HSE06+D3 gives AsGaIn2Se3 (No. 156) a net magnetic moment μ of 0.00 Bohr magnetons per atom.
r2SCAN gives the lutetium nickel osmium silicide LuNiOsSi2 (No. 119) a net magnetic moment μ of 0.00 Bohr magnetons per atom.
r2SCAN predicts that Bi3Br2NaO4 (No. 38) has a net magnetic moment μ of 0.00 Bohr magnetons per atom.
r2SCAN gives the potassium copper telluride K4Cu2Te5 (No. 44) a net magnetic moment μ of 0.00 Bohr magnetons per atom.
r2SCAN gives intermetallic Zn5Al (No. 194) a net magnetic moment μ of 0.00 Bohr magnetons per atom.
r2SCAN gives the potassium technetium oxide KTcO3 (No. 221) a net magnetic moment μ of 0.00 Bohr magnetons per atom.
r2SCAN gives Ba2Cu2HgO4 (C2/m) a net magnetic moment μ of 0.00 Bohr magnetons per atom.
PBE gives intermetallic BaCu2 (No. 191) a net magnetic moment μ of 0.00 Bohr magnetons per atom.
r2SCAN gives RhBi (Pnma) a net magnetic moment μ of 0.00 Bohr magnetons per atom.
rev-vdW-DF2 predicts that (NO)(BF4) (nitrosonium tetrafluoroborate) (No. 5) has a net magnetic moment μ of 0.00 Bohr magnetons per atom.
r2SCAN predicts that Cl4I2Rb2Te (No. 12) has a net magnetic moment μ of 0.00 Bohr magnetons per atom.
PBE0 gives Li3NbO4 (Pmn21) a net magnetic moment μ of 0.00 Bohr magnetons per atom.